DFT results

[RPBE] SiO2 on Si0.75Ge0.25(110) strained to Si, Si dangling bond (backed by three Si, a centre of the Pb family) near the interface, 0.7 Å into the Si0.75Ge0.25 from interface 2, total charge 0, reaction: Si• + HF → Si-F + H (remark: one path at one site in one model; not checked against measurements): reaction energy from isolated reactants to isolated products = 0.92 eV